Simulation summary

- (100) ScF3 at the fivefold site, reaction Sc* + 3 F* + 2 CF3COOH(g) → Sc vacancy + ScF(CF3COO)2(g) + 2 HF(g) at a top Sc atom (originally bonded to 5 F), in-plane supercell area: 1.62 nm2: HSE06-D3(BJ)//r2SCAN+rVV10 (remark: r2SCAN+rVV10 missed its lab check on which materials etch; includes a rearrangement of the surface; the vacancy's form may be peculiar to r2SCAN+rVV10) ΔE_rxn per atom removed (overall reaction) 5.37 eV
- 4H-SiC (P63mc), Be(Si)–Be(Si), ground-state configuration in each charge state: DD-r2SCAN (remark: not checked against measurements) lowest principal value of the force dipole tensor at defect charge q = 0 (positive when it dilates the crystal) -7.1 eV, P2 (q = 0), elastic dipole tensor eigenvalue with P1 ≤ P2 ≤ P3 (positive for expansion) -0.7 eV, elastic dipole tensor, max. principal value (q = 0, > 0 for expansion) 6.6 eV
- pristine iridium (111) surface, recoil ejection of Ir from the surface, kick 25° from the outward normal at a random open azimuth to the outermost Ir, which has 9 Ir–Ir bonds to the surface, 0.76 nm² cell at 0 K: r2SCAN molecular dynamics (remark: this method missed its lab check on differences between elements' cohesive energies; from the kinematics of one elastic head-on hit from behind, so not a sputtering threshold) He ion energy at which the maximum energy transfer equals the threshold recoil energy 149 eV, Ne ion energy at which the maximum energy transfer equals the threshold recoil energy 34.7 eV, Ar ion energy at which the maximum energy transfer equals the threshold recoil energy 20.9 eV, Kr ion energy at which the maximum energy transfer equals the threshold recoil energy 14.1 eV, Xe ion energy at which the maximum energy transfer equals the threshold recoil energy 12.4 eV, minimum incident electron energy to transfer the threshold recoil energy 642 keV
- bare C54-TiSi2(001), surface Ti atom (bonded to 8 Si, and to Cl of the adsorbate; 0.1 Å above the adsorbate-free surface's top heavy atom) beside reacted SiH3Cl (split into SiH3 (on Si and Ti) and Cl (on Ti)), coverage 0.64 per nm²: PBEsol ΔSCF on r2SCAN+rVV10 geometries (remark: its lab check passed, but had no case like this; the thin slab distorts; the surface is metastable, as it has a lower form; its calibration, in a metal, may not carry over; other products may be lower) Ti 2p3/2 core-level binding energy (CLBE, Fermi-level reference, aligned to one measured peak) 454.14 eV
- Ta-doped β-Ga2O3 (C2/m, 4.17% of Ga sites substituted, 1.6×10²¹ cm⁻³), periodically repeated neutral dopants, site with 6 O neighbors and point symmetry m, r2SCAN lattice constants of the pristine host, no SOC: HSE06 on r2SCAN geometries (remark: not checked against measurements) computed mean energy of the majority-spin in-gap impurity band above the valence band maximum 3.65 eV, computed energy of the in-gap impurity band bottom in the majority-spin channel with respect to the valence band edge 3.57 eV, computed height of the majority-spin in-gap dopant band top above the VB edge 3.70 eV, in-gap impurity band filling (majority spin) 100 %, degree of localisation on Ta of the majority-spin impurity band in the gap 78 %, proportion of the impurity-induced majority-spin gap states on the tantalum atom's nearest neighbours 10 %
- amorphous 2:1:3 indium-gallium-zinc oxide, Ga atom (neighbours O at 1.85, 1.86 and 1.90 Å; H at 1.57 Å; nearest metal Zn at 3.03 Å; 1.57 Å from the defect) at an O vacancy holding one H (charge +1; as H on metal; the missing O was bonded to 1 Ga and 2 Zn; nearest metals Ga at 1.8 Å, Zn at 1.9 Å, Zn at 2.1 Å, Zn at 2.9 Å and Ga at 3.3 Å): r2SCAN (remark: not checked against measurements; a learned potential made the glass; without the cell's charged background, about 0.2 eV higher per unit of positive charge; with the core hole its sign may differ) initial-state chemical shift of the Ga 1s binding energy from its mean in the defect-free film 0.45 eV, Ga 1s BE shift (initial state only, same atom, defective minus pristine) 0.61 eV
- Y,F-codoped polar orthorhombic Hf0.5Zr0.5O2 (Pca2₁) with Y on 3.12% of cation sites and F on 1.56% of anion sites, mechanically free, single SQS configuration Zr16Hf15YO63F, uniform polarization flip, spacer layers turn polar and polar layers turn into spacers: r2SCAN+rVV10 (remark: this method missed its lab check; another path to the same state is lower; real films switch at far lower fields) intrinsic coercive field for forward switching, from the steepest slope of the energy path 16.7 MV/cm, backward-switching intrinsic Ec, from the steepest gradient of the energy–polarization path 14.7 MV/cm
- amorphous 1:3:2 indium-gallium-zinc oxide, hydroxyl's O at interstitial H (charge +1): r2SCAN with a full core hole (remark: such values missed their lab check; a learned potential made the glass; some sites include a lasting rearrangement of the glass) onset energy E_onset of the O K absorption edge at 0.25 Mb (average of 35 site values, 1 eV broadening, calibrated against the measured ZnO peak) 533.67 eV, minimum O K-edge absorption onset over 35 sites (cross-section threshold 0.25 Mb, 1 eV broadening, calibrated to the measured ZnO peak) 532.75 eV, photon energy at which the O K-edge absorption cross-section rises to 0.25 Mb (highest of 35 sites, 1 eV broadening, calibrated on the experimental ZnO peak) 534.44 eV, O K-edge NEXAFS onset scatter (1σ, N = 35 sites) 0.41 eV, arithmetic mean of the oxygen K-edge onsets of the 3 sites whose bonding environment is 2 Ga (defined at 0.25 Mb, 1 eV spectral broadening, energy axis calibrated with the measured ZnO peak) 534.10 eV, onset energy of oxygen K-shell absorption (0.25 Mb crossing, 1 eV spectral broadening, calibrated with the measured ZnO peak, average of the 5 atoms with bonds to 1 Ga and 1 Zn) 533.85 eV
- one-electron aqueous reduction converting [WO2F(OH)2(H2O)]⁻ into [WOF(OH)4]²⁻: r2SCAN-D4/SMD//B3LYP-D4 with 12 explicit outer waters (remark: the method's mean absolute error on like measurements is 0.30 V) E° vs SHE -1.36 V
- fluorinated (001)-oriented m-HfO2 slab with 7.6 bridge-bonded F atoms per nm², S atom (bonded to H and C, and to Hf of the surface; donating an H bond to O) of intact adsorbed EtSH, adsorbed at an areal density of 0.95/nm²: PBEsol ΔSCF on r2SCAN+rVV10 geometries (remark: not checked against measurements; one of several forms of this termination; the surface is metastable, as it has a lower form) shift in sulfur 2p3/2 binding energy from that of sulfur bonded to hydrogen and carbon in ethanethiol vapour -0.10 eV
- clean wurtzite ZnO(10-10), ordered monolayer of the carboxylic acid C12H25NO2 (R-COOH → RCOO* + H*, R = 11-aminoundecyl, H* on a surface anion), coverage 3.98 molecules nm⁻², 2 per surface cell: optB88-vdW on rev-vdW-DF2 geometries (remark: not checked against measurements) energy change per molecule on reaction of the gas with the uncoated surface (negative if energy is released) -3.48 eV
- perovskite BaTiO3 with 2 Ca for Ba and 2 Hf for Ti in 8 formula units, one quasi-random cell, stress-free, space group Cm: PBEsol (remark: not checked against measurements; its symmetry isn't settled) computed energy band gap 2.41 eV
- clean, distorted cubic TaN(100) surface, surface Ta atom (bonded to 5 N, and to N of the adsorbate; 0.6 Å below the adsorbate-free surface's top heavy atom; one of 2 alike) beside intact adsorbed SiH2(NHtBu)2, adsorbed at an areal density of 0.65/nm²: r2SCAN ΔSCF on r2SCAN+rVV10 geometries (remark: its lab check passed, but had no case like this; the thin slab distorts; the surface is metastable, as it has a lower form; the slab is probably too thin, so it may be 0.4 eV off) Ta 4f7/2 chemical shift referenced to the substrate's own Ta 4f7/2 line -0.24 eV, Ta 4f7/2 CLS in the initial-state approximation, relative to the substrate peak -0.36 eV, final-state relaxation term in BE(Ta 4f7/2) − BE(substrate Ta 4f7/2) 0.12 eV
- 5L MoSe2 (AbA/BcB/CaC/AbA/CaC), atomic planes listed from the bottom, A/B/C for anions and a/b/c for cations: rev-vdW-DF2 (remark: not checked against measurements) average electrostatic potential at the atoms of layer 2 relative to those of layer 1 (layers numbered from the bottom) -43.4 mV, average electrostatic potential at the atoms of layer 3 relative to those of layer 2 (layers numbered from the bottom) -54.7 mV, average electrostatic potential at the atoms of layer 4 relative to those of layer 3 (layers numbered from the bottom) -52.0 mV, average electrostatic potential at the atoms of layer 5 relative to those of layer 4 (layers numbered from the bottom) 40.6 mV
- VSi2 (P6222), free-standing 1.07 nm thick (10-11) film, 23 atomic layers, both faces Si-terminated and cut 0.60 Å above the next Si layer, 300 K, current along [11-2-3]: PBEsol on rescaled r2SCAN geometries (remark: not checked against measurements; functionals differ widely on its moments) ballistic conductance divided by width (Gb/W) 3.85 G₀/nm, Sharvin conductance per unit cross section GSh/A 0.278 ×10¹⁵ S/m², ballistic conductance per unit area normalised by its bulk value 0.593, electrical conductivity normalized to the bulk value for the same constant relaxation time 0.303
- the aqueous reaction H2O2 + In(NH2)2(NH3)(NHIn(NH2)2(NH3)) → In(NH2)2(NH3)(OOH) + In(NH2)3(NH3), undissociated molecules at 1 mol/L in pure water, no explicit solvent: PBE0-D3(BJ)/SMD//B3LYP-D4 (remark: checked against only a few measurements) ΔG at 25 °C -16.3 kJ/mol
- the reaction SiIOC(CH3)(CHC(CH3)(O))* → SiOC(CH3)(CHC(CH3)(O))* + I* on Ni/Si-terminated NiSi(010) (axes b < a < c): rev-vdW-DF2 (remark: the saddle has no imaginary mode on a rigid slab) breaking Si-I bond distance at the TS 3.33 Å, net QTAIM charge on the adsorbate in the transition state -1.44 e, ZPE(TS) − ZPE(reactant state) -0.02 eV
- dissociation of adsorbed C2H6 into 2 adsorbed CH3 on Pt(111): rev-vdW-DF2 C–C distance at the transition state (breaking bond) 1.92 Å, ν‡ (magnitude of the imaginary frequency, fixed slab) 536 cm^-1, net QTAIM charge on the adsorbate in the transition state 0.14 e, ZPE(TS) − ZPE(reactant state) -0.13 eV
- CH2OH on Rh(211) with 1.7 preadsorbed MeCp ligands per nm², periodic surface cell of 1.78 square nanometres: RPBE//rev-vdW-DF2 (remark: the same calculation in rev-vdW-DF2 missed its lab check on clean surfaces; the layer has a lower arrangement that the search missed; the clean surface's cell may differ in width) adsorption energy relative to that on the clean surface (positive = destabilized) 0.22 eV
- gas-phase dissociative ionization e⁻ + La(NMe2)2(OH) → La(NMe2)2⁺ + OH + 2 e⁻: r2SCAN-D4//ωB97X-D3(BJ) (remark: not checked against measurements) reaction threshold energy from thermochemistry at 0 K 9.61 eV
- cubic Y2O3 (Ia-3), Zr(Y)–Si(Y), charge 0, C1 symmetry, local vibrational mode: the 3rd highest of 3: r2SCAN (remark: its lab check passed, but had no case like this) wave number within the harmonic approximation 705 cm^-1, harmonic wavenumber for ²⁸Si → ³⁰Si isotopic substitution at the Si atom of the defect 700 cm^-1
- ordered Hf0.5Zr0.5O2 (Pc), W(Hf)–La(Hf), polar o-phase, layer-ordered Hf/Zr (alternating (001) planes), q = -1, S = 1 state, quasi-C1 symmetry: PBEsol on HSE06 geometries total hafnium spin population 0.03 electrons, total lanthanum spin population 0.01 electrons, total oxygen spin population 0.47 electrons, total tungsten spin population 1.37 electrons, total zirconium spin population 0.12 electrons
- HNMe2 adsorbed on Si(111), with one F on each top Si atom, coverage 0.87 per nm², intact: r2SCAN+rVV10 (remark: an idealized termination; some Bader basins are ill defined) net Bader charge of the adsorbate 0.10 e
- the gas-phase protolysis Sn(CH3)4 + CH3SH → Sn(CH3S)(CH3)3 + CH4: ωB97M-V//ωB97X-D3(BJ) enthalpy change from reactants to products at 298 K -81.5 kJ/mol, Gibbs free energy of reaction at 100 °C and 1 bar -78.2 kJ/mol, Gibbs free energy of reaction at 200 °C and 1 bar -76.7 kJ/mol, Gibbs free energy of reaction at 300 °C and 1 bar -75.0 kJ/mol, Gibbs free energy of reaction at 400 °C and 1 bar -73.1 kJ/mol
- glassy In2O3, O atom (bonded to 4 In; 3.55 Å from the defect) at an O vacancy (charge 0; the missing O was bonded to 4 In; nearest metals In at 2.0 Å, In at 2.1 Å, In at 2.3 Å, In at 2.8 Å and In at 3.4 Å): LAK on r2SCAN geometries (remark: such values missed their lab check; a learned potential made the glass; the structure isn't a minimum in HSE06; it may ionize in a larger cell) ¹⁷O quadrupolar coupling constant C_Q 0.86 MHz
- interstitial O near the interface of SiO2 on Si0.75Ge0.25(001) strained to Si, d = 1.7 Å from interface 1 into Si0.75Ge0.25, q = +2: 3 Si neighbours, q = 0: 2 Si neighbours: r2SCAN (remark: one site in one model; its rebonding leaves an atom further out short of a bond; the same calculation in HSE06 missed its lab check) Hubbard U of the defect level, U_eff, with q = +1 as the middle charge state -1.35 eV
- bare (110)-oriented NiAl surface, ordered monolayer of the amine C6H7N (R-NH2 → RNH2*, R = phenyl), coverage 3.46 molecules nm⁻², 2 per surface cell: optB88-vdW on rev-vdW-DF2 geometries (remark: this kind of calculation missed its lab check; such changes were mostly too negative; noisy by about 0.05 eV) work function change upon coating -1.94 eV
- Ru diffusion along the coincident-site Rh(111)/Al2O3(0001) heterointerface (Al-terminated α-Al2O3), near-coincidence 3:1 cell, rotated through 30°, Al2O3 layer under -2.2% and -2.2% in-plane strain: r2SCAN (remark: this method missed its lab check; an idealized interface; not relaxed in its magnetic state; the cell's two interfaces act on each other across the thin layer) energy of the Ru–vacancy pair on the Rh lattice sites above the Ru ground-state configuration there 1.04 eV
- initially bare rutile SnO2(110), after adsorbing 2.3 HBr per nm², 1.29 nm² cell: r2SCAN+rVV10 (remark: from a provisional projection; sensitive to the slab's thickness) mean ICOHP of the intact O–Sn back bonds before modification, for surface O bonded to 1 H of the added atoms -6.07 eV, bond-averaged ICOHP for intact back bonds from surface O with 1 added H to neighboring Sn, after modification -4.21 eV
- H2O adsorbed on the Mo(321) surface precovered with 1.2 × 10^14 C6H6/cm², periodic surface cell of 1.67 square nanometres: RPBE//rev-vdW-DF2 (remark: the same calculation in rev-vdW-DF2 missed its lab check on clean surfaces; the clean surface's cell may differ in width) adsorption energy relative to that on the clean surface (positive = destabilized) -0.04 eV
- the aqueous conversion of [Mg(C6H5O7)(OH)(H2O)2]²⁻ (octahedral, singlet, ligand bound by 1 alcohol OH and 2 carboxyl O, protonated at coordinated alcohol O) to [Mg(C6H5O7)(OH)(H2O)]²⁻ (trigonal bipyramidal, singlet, ligand bound by 1 alcohol OH and 2 carboxyl O, protonated at coordinated alcohol O), balanced by liquid water; ligand, in any protonation state: citrate: ωB97M-V/SMD//B3LYP-D4 with no outer waters (remark: not checked against measurements) standard free energy change ΔG° at 25 °C 7.6 kJ/mol
- Ni-Al compound Ni2Al3 (P-3m1), Ca(Al) center, energetically preferred site among the inequivalent ones: r2SCAN (remark: not checked against measurements) defect formation energy of dissolved Ca, chemical potentials fixed by bulk Ca and bulk Al 2.63 eV